Computed values

Within r²SCAN, monoclinic Mg2HfZrN4 (magnesium hafnium zirconium nitride) in #10 (+3.6% biaxial strain in the (010) plane, other dimensions held) is found to have an energy difference ΔE with respect to the unstrained lattice of 40.27 meV/atom and a mean in-plane normal stress in the tension-positive convention of 14.95 GPa.
Within HSE06, cubic CrFeCoPb intermetallic in #216 (remark: doubtful) is found to have a lowest zone-centre optic mode frequency (negative when imaginary) of 20.38 cm^-1.
hexagonal ordered Sc2In0.5Al0.5 in #187 was studied in HSE06 (remark: without LO-TO splitting), where its highest optical phonon frequency at Γ equals 282 cm^-1.
monoclinic magnesium acetylide in #12 was studied in PET-MAD-S 1.6+D3(BJ) (machine-learned potential) (remark: without LO-TO splitting), where its highest optical phonon frequency at Γ equals 1916 cm^-1.
AlSe in R-3m was studied in LDA, where its calculated E_g equals 0.87 eV.
trigonal Li2Nb2Se3O in #156 was studied in LDA, where its lowest zone-centre optic mode frequency (negative when imaginary) equals -71.04 cm^-1, its direction-averaged optical dielectric constant equals 12.15 and its long-wavelength refractive index n_∞ averaged over polarisation directions equals 3.486.
Within HSE06, hexagonal LaAuAl intermetallic in #189 (on the lattice of LaNiAl) is found to have a calculated E_g of 0.00 eV.
Within PBEsol, tetragonal ZrTiAg2Cu2In2 in #115 is found to have a DOS within ~0.2 eV of E_F of 0.464 states/eV per atom.
Within revTPSS, orthorhombic LuZr3N4 (lutetium zirconium nitride) in #65 is found to have a volume per atom of 12.0 Å³/atom.
Within revM06, Ba2AlBiO6 in Fm-3m is found to have a calculated E_g of 3.30 eV.
Within HSE06, trigonal HfZrN (hafnium zirconium nitride) in #156 is found to have a volume per atom of 15.9 Å³/atom.
Within LDA, rhombohedral LaYSiSe in #160 is found to have a calculated E_g of 0.00 eV.
Within r²SCAN, cubic MgMo2O4 (magnesium molybdenum oxide) in #227 (at 6 GPa) is found to have a lowest zone-centre optic mode frequency (negative when imaginary) of -541.1 cm^-1.
Within HSE06, hexagonal WZrGe2 (tungsten zirconium germanide) in #187 is found to have a calculated E_g of 0.00 eV.
NaAsS2 in Cc was studied in r²SCAN+D3(BJ) (remark: doubtful: it includes the strain energy of another functional's geometry), where its formation energy from the elements equals -0.79 eV/atom.
Within rev-vdW-DF2, orthorhombic LuNbGe4 (lutetium niobium germanide) in #38 (on the lattice of LuHfGe4) is found to have a calculated E_g of 0.00 eV.